Calculated properties

According to rev-vdW-DF2, an ordered monolayer of the thiol C12H23F3S (R-SH → RS* + ½ H2, R = 12,12,12-trifluorododecyl) on bare Ni(111) surface (packing density 3.21 molecules/nm², 1 per supercell) (remark: this kind of calculation missed its lab check; such changes were mostly too negative) has a change in work function on coating of -1.02 eV.
At the hybrid DFT (HSE06) level, Sr on Sc's site in ScAl7N8 (Cm) (an ordered alloy) (remark: this charge state isn't settled) shows a distance from the Sr atom to its nearest neighbour, N (charge -1) of 2.27 Å and a displacement of the Sr atom from the lattice site (charge -1) of 0.08 Å.
At the r2SCAN on r2SCAN+rVV10 geometries level, a surface Al atom (bonded to 3 N and F; 1.8 Å below the adsorbate-free surface's top heavy atom) beside intact adsorbed CO on (0001) surface of AlN with three fluorine atoms for every four outermost aluminum atoms (areal coverage of 1.00 per square nanometer) (remark: the slab has an unscreened polarization field; a bond of the surface opens) shows a Bader charge of Al (ground state) of 2.42 e and a Bader charge of Al (with the core hole, counting its charge) of 2.66 e.
According to RPBE//rev-vdW-DF2, *MoCl5 + *SiH3 → *MoCl4 + *SiH3Cl on Si-terminated Mo5Si3(110) (remark: a much lower path may exist; only an estimate, as no saddle converged; further bonds break past the saddle) has an activation barrier from the separately adsorbed reactants of 2.48 eV.
At the DFT-PBEsol level, vacancy-compensated Li-doped Pca2₁ Hf0.5Zr0.5O2, Li on 6.25% of cation sites and vacancies on 4.69% of O sites (relaxed lattice parameters and positions (zero stress), one Hf15Zr15Li2O61 SQS, no configurational averaging) (remark: not checked against measurements; the polar phase is strongly distorted) shows a Hill bulk modulus of 185 GPa and a Hill shear modulus of 80 GPa.
According to PBEsol ΔSCF on r2SCAN+rVV10 geometries, a surface Hf atom (bonded to 6 O, and to N of the adsorbate; 1.0 Å below the adsorbate-free surface's top heavy atom; one of 2 alike) beside intact adsorbed SiH(NMe2)3 on clean monoclinic HfO2(-111) surface (areal coverage of 0.76 per square nanometer) (remark: its lab check passed, but had no case like this; less sure for a transition metal in a compound) has a core-level Hf 4f7/2 binding-energy shift (relative to the substrate's own line) of 0.02 eV.
According to HSE06 (relaxed in HSE06), O interstitial in amorphous Ga-Zn-O (Ga:Zn = 1:2) (where the defect of charge 0 is a peroxide species, first O coordinated to Ga at 1.86 Å and Zn at 2.09 Å, second to Zn at 1.91 and 2.12 Å, E_F at the bottom of the conduction band, with respect to 1/2 O2) (remark: a learned potential made the glass; not checked against measurements, and a related check on crystals missed; one site in one model) has a formation energy (charge 0) of 1.19 eV and a formation energy (charge -2) of -1.58 eV.
According to PW6B95-D3(BJ)//ωB97X-D3(BJ), the gas-phase ligand exchange Cu(P(CH3)3)(acac) + SiH2Cl2 → Cu(P(CH3)3)Cl + SiH2ClOC(CH3)(CHC(CH3)(O)) (acac: acetylacetonate) (remark: not checked against measurements) has a reaction enthalpy at 298 K of -35.9 kJ/mol.